r2SCAN+rVV10 run on short-circuited TiN(111)/Hf₀.₅Zr₀.₅O₂(001)/TiN(111) capacitor with a polar Pca2_1 film and Ti-terminated electrodes, 8 cation planes thick, ordered alloy, rock-salt TiN strained to fit the film, abrupt single-domain model, polarization counted from cubic fluorite, with Al in place of the metal of the electrode's first plane at its top interface, polarized away from the top interface, planes counted from the interface that the polarization points away from (remark: not checked against measurements; the film became distorted at an interface) finished: out-of-plane polar cation-anion offset in cation plane 2 = 0.26 Å, out-of-plane polar cation-anion offset in cation plane 3 = 0.27 Å, out-of-plane polar cation-anion offset in cation plane 4 = 0.27 Å, out-of-plane polar cation-anion offset in cation plane 5 = 0.27 Å, out-of-plane polar cation-anion offset in cation plane 6 = 0.27 Å, out-of-plane polar cation-anion offset in cation plane 7 = 0.18 Å